DFT results

PBEsol predicts that columbium carbide (NbC) (space group Immm, No. 71) has an a of 3.147 angstrom, a length of lattice vector b of 3.144 angstrom, a c lattice constant of 4.447 angstrom, a density of 7.918 g/cc, a ⟨dNN⟩ of 2.224 angstrom and a mean Nb–neighbor distance (6 nearest neighbors) of 2.224 angstrom. Measurements on NbC (Fm-3m) find a density of 7.6 g/cm³ (given as specific gravity).